Simulation summary

We ran r2SCAN+rVV10 on zinc blende GaN with Sc on 37.5% of the cation sites (stress-free, one quasi-random Ga30Sc18N48 cell) and found that its mean Ga charge state from Bader partitioning, positive for electron loss is 1.62 e, its mean Sc charge state from Bader partitioning, positive for electron loss is 1.88 e and its mean N charge state from Bader partitioning, positive for electron loss is -1.71 e. When HCl adsorbed on Ni/Si-terminated NiSi(111) precovered with 2.6 Si per nm² (1.16 nm² cell) is calculated with rev-vdW-DF2, the r(Cl–H) within the adsorbate is 1.31 Å. We ran r2SCAN on r2SCAN+rVV10 geometries on a free-standing (111) film of 5 cation layers cut from monoclinic (P21/c) ZrO2 (with 1 × (O added as a peroxide) on each face per 49 Å² cell) (remark: not checked against measurements) and found that its specific surface energy (mean of both faces, relative to the crystal and free O2 at 0 K) is 1.44 J/m^2, its energy with respect to the bulk monoclinic (P21/c) phase and isolated O₂ at 0 K is 443.5 meV per cation, its surface peroxide formation energy E_f per extra O atom (bare slab reference, O₂ reservoir, negative if favorable) is 0.301 eV and its absolute difference in E_vac between the top and bottom surfaces is 0.00 eV. When the Mg_Zn defect in zinc-blende ZnSe [F4̄3m, #216] (charge state 0, defect concentration 1×10²⁰ cm⁻³, T = 300 K, within the RTA) is calculated with r2SCAN + T-matrix and Boltzmann transport (remark: this method missed its lab check), the frequency at which the cumulative κL reaches 50% of its total is 1.4 THz and the MFP at the 50% point of the phonon thermal conductivity accumulation function is 110 nm. We ran rev-vdW-DF2 on the reaction NH3* → NH2* + H* on Ru(0001) precovered with 9.8 CH per nm² (1.02 nm² cell) (remark: this method missed its lab check on clean surfaces' barriers; the barrier may be too high, as the path starts above the reactants' lowest state) and found that its activation energy from the adsorbed reactant is 1.25 eV, its activation energy of the reverse reaction from the separately adsorbed products is 1.35 eV and its transition-state destabilization relative to the clean surface, both energies referenced to the gas (positive = less stable) is 0.16 eV. When Mn migration by the vacancy mechanism in HfN [Fm-3m] (on Hf's site, paired with a vacancy of Hf, rich limits set by the pure elements or spontaneous vacancies, ignoring other compounds) is calculated with PBEsol on r2SCAN geometries (remark: the same calculation in r2SCAN missed its lab check; diffusion in real samples may be far faster), the Hf-rich activation energy for diffusion via equilibrium vacancies is 5.31 eV and the N-rich activation energy for diffusion via equilibrium vacancies is 3.41 eV. We ran RPBE//r2SCAN+rVV10 on the reaction O-MoCl4* + GeH4 → O-MoHCl3* + GeH3Cl (ligand swap with a co-reactant; following O-H* + MoCl5 → O-MoCl4* + HCl; the grafted Mo is bonded to one O of the surface) on α-cristobalite SiO2(101) with 4.9 single silanols per nm² (1.63 nm² cell) (remark: not checked against measurements) and found that its E_ads before reaction (negative = bound) is 0.25 eV, its E(separated products) − E(separated reactants) is 0.16 eV, its reaction energy to the adsorbed product state, referenced to the separated reactants, before desorption is 0.43 eV and its energy required to desorb the gaseous product is -0.27 eV. We ran r²SCAN on SiGe (F-43m) with Pb replacing 3.12% of the Si atoms (7.3×10²⁰ cm⁻³) (ordered-alloy model without spin-orbit coupling, periodic arrangement of neutral dopant atoms, undoped bulk r2SCAN cell dimensions) (remark: not checked against measurements) and found that its energy shift of the top of the valence band on doping, with the cores of the host atoms lined up is 0.058 eV, its spectral weight retained by the valence band edge is 96 %, its projection of the VBM state onto Pb is 3.8 %, its CBM energy of the doped crystal relative to the pristine CBM, after alignment at the host cores is -0.006 eV, its spectral weight retained by the conduction band edge is 93 % and its Pb-projected weight of the conduction-band edge is 1.9 %. We ran ωB97M-V//ωB97X-D3(BJ) on the metathesis reaction SnCl₄ + Zn(C₂H₅)₂ → Sn(C₂H₅)Cl₃ + Zn(C₂H₅)Cl in the gas phase (remark: not checked against measurements) and found that its activation enthalpy at 298 K relative to the separated reactants on the singlet surface is 6.8 kJ/mol. When the splitting of Ge(OH)₃-OH at its Ge-O bond by HF with water as the solvent (3 added explicit waters, c(etchant) = 1 mol/L, along the associative path) is calculated with ωB97M-V/SMD//B3LYP-D4 (remark: this method missed its lab check), the largest free energy barrier at 25 °C measured from the reactants or any preceding minimum is 38.7 kJ/mol, the per-bond log10 TST rate (rate in s⁻¹) for 1 M etchant at T = 25 °C is 6.0 and the Eyring log(k2/M⁻¹ s⁻¹) per bond at 25 °C and infinite dilution is 6.0. We ran r2SCAN+rVV10 on t-phase (P42/nmc) HfO₂ with Y and Si dopants on 6.25% and 3.12% of the cation sites and compensating vacancies on 1.56% of the O sublattice (zero pressure, one Hf₂₉Y₂SiO₆₃ SQS) and found that its volume/cation is 32.99 Å^3. When a single gas-phase pair of neutral Co and Ba atoms (most stable electronic state found) is calculated with scalar-relativistic r2SCAN, the energy of the HOMO with the atoms 0.7 Å apart is -1.85 eV, the energy of the HOMO with the atoms 0.8 Å apart is -2.12 eV, the energy of the HOMO with the atoms 0.9 Å apart is -2.41 eV, the energy of the HOMO with the atoms 1 Å apart is -2.61 eV, the energy of the HOMO with the atoms 1.1 Å apart is -2.68 eV and the energy of the HOMO with the atoms 1.2 Å apart is -2.66 eV.